Calculated properties

gas-phase RhF⁺ production via e⁻ + RhF(OH) → RhF⁺ + OH + 2e⁻ by ωB97M-V//ωB97X-D3(BJ) (remark: not checked against measurements) -> thermochemical threshold at 0 K 12.46 eV
the gas-phase dissociative ionization e⁻ + i-C4H10 → tBu⁺ + H + 2 e⁻, parent molecule: isobutane by ωB97M-V//ωB97X-D3(BJ) -> thermochemical threshold at 0 K 10.66 eV